First-principles data

Calculations on Mn$_{5}$Ga$_{2}$Si (space group I4/mmm) with r2SCAN yield a density of 7.15 g/cm³, an energy above competing phases of 47 meV/atom, a cohesive energy of 3.52 eV/atom and a states at Fermi level of 0.45 per eV per atom.

Calculations on SrCe(PO$_{4}$)$_{2}$ (space group C2/m) with r2SCAN+rVV10 yield a density of 4.11 g/cm³, an energy above competing phases of 65 meV/atom and a cohesive energy of 6.06 eV/atom.

Experiment gives Ca2SiO4 (Pnma) a density of 2.96 g/cm³ (γ, powder, X-ray diffraction). With r2SCAN, we obtain for gamma-calcium orthosilicate a density of 2.98 g/cm³, an energy above competing phases of -24 meV/atom and a cohesive energy of 6.20 eV/atom.

In experiments on CaO (Fm-3m), the density is 3.32 g/cm³ (theoretical density). Calculations on CaO (burnt lime) with r2SCAN+U yield a density of 3.38 g/cm³ and an energy above competing phases of -965 meV/atom.